DFT results

Calculations on a (110)-oriented tetragonal Pt2Au surface [No. 139] (d_slab = 7.9 Å) with optB88-vdW yield a D(E) averaged from about 0.2 eV below to about 0.2 eV above EF of 1.285 states/eV per atom.

Calculations on the (010) surface of Mn2Rh3Ge [Cmmm] (19.2 Å film) with GGA-PBEsol yield a mean nearest-neighbour distance of 2.538 Å, a vertical distance between the film's topmost and bottommost nuclei of 17.17 Å and a shortest interatomic distance of 2.449 Å.

With G0W0+BSE, we obtain for In2GaAlO6 [R-3] a refractive index at λ = 589 nm from the Bethe–Salpeter equation of 2.085.

Calculations on a (110)-oriented tetragonal ordered Hf0.5Zr0.5O2 surface [No. 141] (d_slab = 7.1 Å) with MS2 yield an IP of 5.3 eV.

Calculations on tetragonal LaCu2GaSn [No. 129] with r²SCAN yield a mean atomic volume of 20 Å³ per atom.

Calculations on a (110)-oriented tetragonal MgScNi surface [No. 123] (d_slab = 9.0 Å) with HSE yield a D(E) averaged from about 0.2 eV below to about 0.2 eV above EF of 0.563 states/eV per atom.

With r2SCAN+SOC, we obtain for a (110)-oriented cubic WRu2Zn surface [No. 225] (d_slab = 8.6 Å) a calculated band gap of 0.0 eV.

With MS1, we obtain for neutral interstitial S in trigonal ZrMoS4 [No. 164] (cell size N_atoms = 48) (remark: doubtful: the cells may differ in a second way, such as a distortion that only some of them made, so their differences needn't come from the stated change) a D(E) averaged from about 0.4 eV below to about 0.4 eV above EF of 0.264 states/eV per atom.

Calculations on YbHgSn [P63mc] with HSE yield a calculated band gap of 0.0 eV.

With r2SCAN+rVV10, we obtain for a (11-20)-oriented trigonal PdNiIn2Bi surface [No. 156] (d_slab = 4.5 Å) a vacuum work function of 4.3 eV.

Calculations on V5Al [Cmmm] with HSE yield a D(E) averaged from about 0.2 eV below to about 0.2 eV above EF of 0.589 states/eV per atom.

With r²SCAN, we obtain for a neutral Pt antisite on the Ge site in tetragonal Zr2PtGe2 [No. 127] (30-atom host supercell, chemical potentials taken from the elemental phases) an E_form of -0.6 eV.